Within r²SCAN + SOC, tetragonal AlFe₂O₄ (I4̄m2) is found to have a Fe orbital moment for magnetization along the c axis of 0.031 Bohr magnetons and a Fe orbital moment for magnetization along the a axis of 0.026 Bohr magnetons.
tetragonal Br₅ClCs₂Zr (I4mm) was studied in HSE, where its calculated minimum vertical gap between the valence and conduction bands equals 3.85 eV and its calculated electronic band gap E_g with SOC included equals 3.75 eV.
orthorhombic Cl₅In₂LiV (Cmc2₁) was studied in HSE, where its magnitude of the largest V magnetic moment within atomic spheres equals 2.52 Bohr magnetons.
YW3B4 (Pmm2) was studied in r²SCAN, where its average Bader charge of Y equals 1.54 e, its average Bader charge of W equals 0.62 e and its average Bader charge of B equals -0.85 e.
tetragonal As₂LaY (P4/mmm) was studied in r²SCAN+rVV10, where its electric field gradient (EFG) V_zz at lanthanum nuclei equals 0.34 ×10²¹ V/m², its η_Q(La) equals 0.00, its La quadrupolar coupling magnitude equals 1.70 MHz, its highest pure quadrupole resonance frequency of lanthanum equals 0.364 MHz, its electric field gradient (EFG) V_zz at yttrium nuclei equals -0.51 ×10²¹ V/m² and its η_Q(Y) equals 0.00.
Within r²SCAN, M-Nb2O5 (I4/mmm) is found to have a D_calc of 4.44 g/cm3. As measured, it has a density of 4.4 g/cm³ (M, X-ray density).
Within r²SCAN, hexagonal Mg₃Zr₄ (P6₃/m) is found to have a Zr 4d projected DOS at the Fermi level (states/eV per Zr atom) of 1.04.
Within r²SCAN, monoclinic AlGa₃Zn₄ (C2/m) is found to have an ε′(633 nm) of -37 and an absorptive part ε_2 of the complex permittivity for 633 nm light of 41.
Within r²SCAN, tetragonal Ag₆In₂Zn (P4₂/mnm) is found to have an imaginary part of the interband dielectric function at 3 eV of 7.7 and an imaginary part of the interband dielectric function at 5 eV of 3.1.
monoclinic O₆Sr₂UZr (P2₁/c) was studied in r²SCAN+U, where its largest spin magnetic moment in an atom-centered sphere equals 1.66 Bohr magnetons, its average spin splitting within 1 eV below the valence band maximum equals 0.003 eV and its average spin splitting in the lowest 1 eV of unoccupied states equals 0.026 eV.
cubic Rh₄Sr₃Zn₄ (I4̄3m) was studied in r²SCAN, where its ħω_p equals 0.71 eV, its Fermi velocity v_F (rms) equals 2.23 ×10⁵ m/s and its ρ_0 × λ equals 233 ×10⁻¹⁶ Ω m².
Within r²SCAN+U+rVV10, orthorhombic Cl₅In₂KMn (Cmc2₁) is found to have a net magnetic moment μ of 0.00 μ_B/atom.